Calculated properties

1. La2Co2I (P-6m2): HISS calculated E$_{gap}$ 0.00 eV
2. CdZnGeO4 (Pmc21): r2SCAN+rVV10 formation energy -1.53 eV atom⁻¹
3. BaCaMg2Au4Sn2 (C222): DFT (PBEsol) calculated E$_{gap}$ 0.00 eV
4. manganese (R$\bar{3}$m), under 5 GPa: r2SCAN meta-GGA (remark: without LO-TO splitting) highest Γ-point phonon frequency 298 1/cm
5. RhTiSc (P$\bar{6}$2m): DFT (PBEsol) (remark: doubtful) phonon contribution to the basal-plane electrical resistivity at 300 K 223.9 μΩ-cm, phonon-limited resistivity along the c axis at 300 K 87.97 μΩ-cm, electron-phonon interaction constant lambda 1.039, mean free path l$_{e}$ of conduction electrons at 300 K 1.088 nm
6. TiAl3N4 (Pm-3m): PBEsol+DMFT long-time d-shell moment in the paramagnet (maximum over sites) 0.182 μ_B, largest instantaneous d-shell moment m$_{inst}$ 1.447 μ_B, quasiparticle mass enhancement 1.338
7. VAlGe (P4/nmm): HSE06 hybrid DFT atomic volume 15.3 Å³ per atom
8. Sc2PdCuAl4 (Amm2): optB86b-vdW (remark: doubtful: it includes the strain energy of another functional's geometry) formation energy -0.63 eV atom⁻¹
9. Fe$_{5}$W$_{3}$ (P4/mmm): DFT (PBEsol) formation energy 0.08 eV atom⁻¹
10. Al$_{6}$TiZr (P4/mmm): DFT (PBEsol) (remark: without LO-TO splitting) highest Γ-point phonon frequency 341 1/cm
11. Bi$_{2}$Zn$_{2}$Sr (C2/m): SevenNet-l3i5 (machine-learned potential) atomic volume 30.5 Å³ per atom
12. TlK$_{2}$RbI$_{4}$ (P2/m): HSE06 hybrid DFT (remark: doubtful) hole conductivity effective mass (directional harmonic mean) 2.029 m_0
13. Hg$_{2}$CdMgSe$_{4}$ (I$\bar{4}$2m): PET-OMAD-S (machine-learned potential) bulk modulus 49 GPa
14. CrB-type YGe, sheared by +3.6% between the [010] and [100] axes: r2SCAN+D3(BJ)+SOC calculated E$_{gap}$ 0.00 eV [expt.: unstrained YGe (Cmcm): band gap 0 eV (metallic, no gap)]
15. La4O2TeS3 (Cm): HSE06 hybrid DFT (remark: doubtful: it includes the strain energy of another functional's geometry) enthalpy of mixing ΔH$_{mix}$ from the Ibam end members La$_{2}$OS$_{2}$ and La$_{2}$OTe$_{2}$ 43.77 meV atom⁻¹
16. ZnMg$_{4}$Te$_{5}$ (R3m): HSE06 hybrid DFT calculated smallest valence-to-conduction band gap at the same k-point 2.514 eV
17. PtCo$_{3}$Si$_{4}$ (R3): HSE06 hybrid DFT electronic DOS in a window of about ±0.2 eV centered on the Fermi energy 0.320 states/eV per atom
18. cesium auride oxide (Pm$\bar{3}$m): DFT (PBEsol) bulk modulus 16 GPa
19. Al$_{2}$ZnSiO$_{6}$ (R3): GW (G₀W₀@HSE06) calculated E$_{gap}$ 7.96 eV
20. BiScBa$_{2}$O$_{6}$ (Fm$\bar{3}$m): r2SCAN meta-GGA average electron effective mass 0.54 m_0
21. Ga$_{2}$InZr (I$\bar{4}$m2): SCAN electronic DOS in a window of about ±0.2 eV centered on the Fermi energy 0.258 states/eV per atom, mean magnitude of the group velocity on the Fermi surface 8.207 10⁵ m/s
22. CdBaF$_{4}$ (Cmcm), keeping the BaMgF$_{4}$ lattice: DFT (PBEsol) lowest zone-center optical phonon frequency (negative if imaginary) -121.1 1/cm, average high-frequency dielectric constant 2.821, polarization-averaged long-wavelength refractive index 1.680
23. Pb$_{2}$GeSn (Pmm2): DFT (PBEsol) (remark: without LO-TO splitting) highest Γ-point phonon frequency 191 1/cm
24. Ca$_{4}$Cs$_{4}$SbPAs$_{2}$ (I4mm): rSCAN (remark: doubtful: it includes the strain energy of another functional's geometry) formation energy -0.99 eV atom⁻¹
25. Al$_{3}$PtY$_{2}$ (R$\bar{3}$m): DFT-LDA electronic DOS in a window of about ±0.2 eV centered on the Fermi energy 0.607 states/eV per atom
26. trigonal SrTiP2O8 (P-3): BLYP (remark: doubtful) hole conductivity effective mass (directional harmonic mean) 1.970 m_0
27. Ta2Ni (Fmmm): HSE06 hybrid DFT formation energy -0.06 eV atom⁻¹
28. Ti3IrCo2 (P4/mmm): HSE06 hybrid DFT (remark: doubtful) formation energy -0.74 eV atom⁻¹
29. Al$_{3}$PtMg$_{3}$Ge$_{2}$ (P$\bar{6}$2m): r2SCAN meta-GGA mass density 5.207 g/cm3, average nearest-neighbor distance 2.632 Å, length of lattice vector a 6.746 Å, unit cell dimension c 3.999 Å, average Al-site bond length (12 nearest neighbors) 2.891 Å
30. ZnAuLaP$_{2}$ (P3m1): DFT (PBEsol) (remark: doubtful: the cell is unstable against strain in DFT) elastic constant C$_{11}$ 167.4 GPa, elastic constant C$_{12}$ 54.94 GPa, elastic constant C$_{13}$ 56.81 GPa, elastic constant C$_{33}$ 156.7 GPa, elastic constant C$_{44}$ -35.85 GPa
31. Rb2Cd2F4BrCl (I4mm), at 0.5 GPa: DFT (PBEsol) relative volume variation -1.700 %
32. AlIn$_{5}$As$_{2}$Sb$_{4}$ (P3m1), keeping the Ga$_{5}$AlAs$_{2}$Sb$_{4}$ lattice: MACE-MPA-0 (machine-learned potential) (remark: without LO-TO splitting) highest Γ-point phonon frequency 353 1/cm